DFT results

DFT-PBEsol gives CoFe (No. 65) (at 8 GPa) a density of states within about 0.2 eV of the Fermi energy of 0.948 states/eV per atom, an avg. Fermi velocity vF of 3.534 10⁵ m/s, a spin polarisation near the Fermi level of -57.81 % and a largest atomic spin magnetic moment of 2.456 μB. As measured, CoFe (Pm-3m) at ambient pressure has an ordered moment of 2.8 μB (for Fe, ordered alloy, approximate, neutron diffraction and magnetization). r²SCAN+rVV10 gives Co3SeSn2Te (No. 160) a density of states within about 0.2 eV of the Fermi energy of 0.452 states/eV per atom, a spin polarisation near the Fermi level of -25.37 % and a largest atomic spin magnetic moment of 1.287 μB. PBE+D3 predicts that ordered CGe0.5Si0.5 (No. 12) (at 1.5 GPa) has a density of states within about 0.2 eV of the Fermi energy of 0.152 states/eV per atom. DFT-PBE gives Ni3Pd (No. 65) a density of states within about 0.2 eV of the Fermi energy of 1.460 states/eV per atom, an avg. Fermi velocity vF of 2.817 10⁵ m/s, a spin polarisation near the Fermi level of -66.69 % and a largest atomic spin magnetic moment of 0.675 μB. DFT-r2SCAN predicts that Co2SSb2O (No. 6) (+1.5% biaxial strain in the (010) plane) (remark: doubtful) has a density of states within about 0.2 eV of the Fermi energy of 0.149 states/eV per atom. SCAN gives ordered Ge0.125Sn0.875 (No. 215) (-1.6% uniaxial strain along [110]) a density of states within about 0.2 eV of the Fermi energy of 0.078 states/eV per atom, a strain energy of 1.635 meV/atom and a uniaxial stress σ (positive in tension) of -1.025 GPa. DFT (LDA) predicts that Li2IrOsO6 (R3) has a density of states within about 0.2 eV of the Fermi energy of 0.429 states/eV per atom. DFT-PBE predicts that ordered Zr0.5Hf0.5Si0.5Ge0.5 (No. 47) (on the lattice of ZrTiSiGe) has a density of states within about 0.2 eV of the Fermi energy of 0.415 states/eV per atom and an avg. Fermi velocity vF of 4.235 10⁵ m/s. optB88-vdW predicts that ordered Ta0.5Nb0.5W (No. 10) (+3% uniaxial strain along [010]) has a density of states within about 0.2 eV of the Fermi energy of 0.658 states/eV per atom. SCAN predicts that C11b Cr2Al (No. 139) (+1% uniaxial strain along [110]) has a density of states within about 0.2 eV of the Fermi energy of 0.770 states/eV per atom and an avg. Fermi velocity vF of 3.045 10⁵ m/s. LDA (VWN) gives NiAs-type PtSb (+1% biaxial strain in the (11-20) plane) a density of states within about 0.2 eV of the Fermi energy of 0.497 states/eV per atom. DFT-PBE gives CuIn (No. 221) a density of states within about 0.2 eV of the Fermi energy of 0.396 states/eV per atom, an elastic tensor component C11 of 65.81 GPa, an elastic tensor component C12 of 72.54 GPa and an elastic tensor component C44 of -3.96 GPa.